{"compound": "tetragonal O3SrZr", "space_group": "I4/mcm", "method": "HSE06+BSE", "binding energy of the lowest direct exciton [eV]": 0.557, "refractive index at 589 nm with excitons": 2.182}
{"compound": "KLaCdF6", "space_group": "P-6", "method": "HSE06+BSE", "remark": "doubtful", "binding energy of the lowest direct exciton [eV]": 1.520, "energy of the lowest bright exciton [eV]": 5.894, "refractive index at 589 nm with excitons": 1.580}
{"compound": "rutile MgF2", "space_group": "P42/mnm", "method": "HSE06+BSE", "binding energy of the lowest direct exciton [eV]": 1.774, "refractive index at 589 nm with excitons": 1.435, "experimental value": "refractive index 1.38 (approximate)"}
{"compound": "AsCsF4", "space_group": "C2", "method": "HSE06+BSE", "binding energy of the lowest direct exciton [eV]": 2.175, "energy of the lowest bright exciton [eV]": 4.089, "onset of strong absorption (10 per μm) [eV]": 3.973, "reflectance at 589 nm [%]": 5.542, "refractive index at 589 nm": 1.616}
{"compound": "Hf2Mg3N6Ti(100) slab", "space_group": "C2/m", "system": "d_slab = 6.6 Å", "method": "HSE06+BSE", "binding energy of the lowest direct exciton [eV]": 0.705}
{"compound": "AuC2Rb(110) slab", "space_group": "P4/mmm", "system": "d_slab = 6.3 Å", "method": "HSE06+BSE", "binding energy of the lowest direct exciton [eV]": 1.658, "energy of the lowest bright exciton [eV]": 2.206}
{"compound": "ClSbSe", "space_group": "R-3m", "system": "two-dimensional (2D) nanosheet, 2-layer slab", "method": "HSE06+BSE", "binding energy of the lowest direct exciton [eV]": 0.391, "energy of the lowest bright exciton [eV]": 1.960}
{"compound": "AuCuRb2Te2", "system": "(100)-oriented slab, ~8 Å thick, indexed on the ordered crystal's axes, outermost Rb replaced by Cs", "method": "HSE06+BSE", "binding energy of the lowest direct exciton [eV]": 0.880, "energy of the lowest bright exciton [eV]": 1.266}
{"compound": "AsLi3(0001) slab", "space_group": "P63/mmc", "system": "d_slab = 3.9 Å", "method": "G0W0+BSE", "binding energy of the lowest direct exciton [eV]": 0.913, "energy of the lowest bright exciton [eV]": 1.723}
{"compound": "GeS", "space_group": "P3m1", "system": "sheet, 1 layer", "method": "HSE06+BSE", "binding energy of the lowest direct exciton [eV]": 1.044, "energy of the lowest bright exciton [eV]": 2.434}
{"compound": "BiCuS2(100) slab", "space_group": "Fdd2", "system": "d_slab = 3.8 Å", "method": "HSE06+BSE", "binding energy of the lowest direct exciton [eV]": 0.775, "energy of the lowest bright exciton [eV]": 1.518}
{"compound": "AsP3", "space_group": "Pm", "system": "two-dimensional (2D) nanosheet, layer number N = 1", "method": "HSE06+BSE", "binding energy of the lowest direct exciton [eV]": 0.723, "energy of the lowest bright exciton [eV]": 1.939}
{"compound": "F3HMg8N4", "space_group": "R-3m", "method": "HSE06+BSE", "binding energy of the lowest direct exciton [eV]": 0.614, "energy of the lowest bright exciton [eV]": 2.836, "onset of strong absorption (10 per μm) [eV]": 2.754, "reflectance at 589 nm [%]": 12.76, "refractive index at 589 nm": 2.111}
{"compound": "Hf3S4Se2", "space_group": "P31m", "system": "sheet, 1 layer", "method": "HSE06+BSE", "binding energy of the lowest direct exciton [eV]": 0.696, "energy of the lowest bright exciton [eV]": 1.766}
{"compound": "FTl(010) slab", "space_group": "Pmmn", "system": "d_slab = 4.4 Å", "method": "HSE06+BSE", "binding energy of the lowest direct exciton [eV]": 2.422, "energy of the lowest bright exciton [eV]": 2.942}
{"compound": "BaTiO3", "space_group": "Amm2", "method": "HSE06+BSE", "binding energy of the lowest direct exciton [eV]": 0.390, "refractive index at 589 nm with excitons": 2.450, "experimental value": "refractive index 2.395 (orthorhombic, at 589 nm, least principal value)"}
{"compound": "BSi2As", "space_group": "I-42d", "system": "(110) surface, 3.6 Å film", "method": "HSE06+BSE", "binding energy of the lowest direct exciton [eV]": 0.616}
{"compound": "Al4BaCaO8", "space_group": "Pm", "method": "HSE06+BSE", "binding energy of the lowest direct exciton [eV]": 0.830, "energy of the lowest bright exciton [eV]": 5.318, "reflectance at 589 nm [%]": 9.451, "refractive index at 589 nm": 1.888}
{"compound": "HfO2", "space_group": "Pbcn", "method": "HSE06+BSE", "binding energy of the lowest direct exciton [eV]": 0.635, "energy of the lowest bright exciton [eV]": 5.794, "reflectance at 589 nm [%]": 12.63, "refractive index at 589 nm": 2.102, "experimental value": "HfO2 (phase not stated): refractive index 2.122 (at 589 nm)"}
{"compound": "Sc2GaF9", "space_group": "P-3m1", "method": "G0W0+BSE", "binding energy of the lowest direct exciton [eV]": 2.688, "energy of the lowest bright exciton [eV]": 9.152, "refractive index at 589 nm with excitons": 1.421}
{"compound": "Br2K", "space_group": "C2/m", "method": "HSE06+BSE", "binding energy of the lowest direct exciton [eV]": 2.875}
{"compound": "CsSr2SbO5", "space_group": "Immm", "method": "G0W0+BSE", "binding energy of the lowest direct exciton [eV]": 0.839, "reflectance at 589 nm [%]": 9.648, "refractive index at 589 nm": 1.901}
{"compound": "MoTe2", "space_group": "P-6m2", "system": "two-dimensional (2D) nanosheet, layer number N = 1", "method": "HSE06+BSE", "binding energy of the lowest direct exciton [eV]": 0.402, "energy of the lowest bright exciton [eV]": 1.089}
{"compound": "F7In2K", "space_group": "Cmmm", "method": "HSE06+BSE", "binding energy of the lowest direct exciton [eV]": 1.459, "energy of the lowest bright exciton [eV]": 4.643, "refractive index at 589 nm with excitons": 1.530}
{"compound": "MoSSe", "space_group": "Pnnm", "system": "sheet, 1 layer", "method": "HSE06+BSE", "binding energy of the lowest direct exciton [eV]": 0.509, "energy of the lowest bright exciton [eV]": 1.658}
{"compound": "LiO2Sb", "space_group": "P21/m", "method": "HSE06+BSE", "binding energy of the lowest direct exciton [eV]": 0.494, "energy of the lowest bright exciton [eV]": 3.981, "refractive index at 589 nm with excitons": 2.245}
{"compound": "FO4RbSe", "space_group": "P-1", "method": "HSE06+BSE", "binding energy of the lowest direct exciton [eV]": 4.479, "energy of the lowest bright exciton [eV]": 4.089}
{"compound": "F8Ge2Sn", "space_group": "C2/m", "method": "HSE06+BSE", "binding energy of the lowest direct exciton [eV]": 1.294, "energy of the lowest bright exciton [eV]": 3.686, "refractive index at 589 nm with excitons": 1.869}
{"compound": "Cd2O7Ta2", "space_group": "C2/m", "method": "HSE06+BSE", "binding energy of the lowest direct exciton [eV]": 0.650, "energy of the lowest bright exciton [eV]": 4.208, "reflectance at 589 nm [%]": 12.53, "refractive index at 589 nm": 2.096}
{"compound": "AsP", "space_group": "R-3m", "system": "sheet, 1 layer", "method": "HSE06+BSE", "binding energy of the lowest direct exciton [eV]": 0.676, "energy of the lowest bright exciton [eV]": 2.103}
{"compound": "SrTe3(100) slab", "space_group": "P-421m", "system": "d_slab = 3.9 Å", "method": "HSE06+BSE", "binding energy of the lowest direct exciton [eV]": 0.719, "energy of the lowest bright exciton [eV]": 1.391}
{"compound": "AlAsSZn(11-20) slab", "space_group": "R3m", "system": "d_slab = 3.9 Å", "method": "HSE06+BSE", "binding energy of the lowest direct exciton [eV]": 1.244, "energy of the lowest bright exciton [eV]": 2.331}